First-principles data

adsorbate-free (111) surface of CoSi₂ with Si/Co/Si as its top three atomic layers, Sn atom (in Cl2Sn; bonded to 2 Cl, and to Co of the surface) of reacted SnCl4 (split into Cl2Sn (on Co and Si) and 2 × Cl (on Co and Si)), at a coverage of 0.91/nm²; r2SCAN on r2SCAN+rVV10 geometries (remark: other products may be lower); Bader effective charge of tin in the ground state: 0.87 e; Bader charge on Sn in the core-hole state, including the charge of the hole: 0.81 e; ΔN_Bader of the adsorbate (core-hole state minus ground state, overestimates charge transfer): 1.01
Nb₄N₃ in I4/mmm, No. 139, tin interstitial defect; r²SCAN; Sn Bader charge: -0.55 e; atomic magnetic moment of tin: 0 μB; Ω_rel: 21.9 Å^3; nearest Sn–Nb separation: 2.50 Å; nearest Sn–N separation: 3.04 Å
zincblende gallium monoarsenide in F4̄3m, No. 216, pair made of a boron substitutional on gallium and a tin substitutional on gallium, charge +1, atom: Sn with 4 As at 2.59 to 2.63 Å, part of the defect; r²SCAN; ground-state partial charge on tin from Bader analysis: 0.80 e
an extra Sn atom in amorphous ZrO2, charge +4, mean over cells; r²SCAN (remark: a learned potential made the glass); Bader charge of Sn in the initial state of the migration: 2.56 e; total magnetization at the starting point of the migration path: 0.0 μB; minimum Sn–neighbour separation at the beginning of the migration path: 2.01 Å; strain energy of the amorphous host at the initial state of the hop: 7.36 eV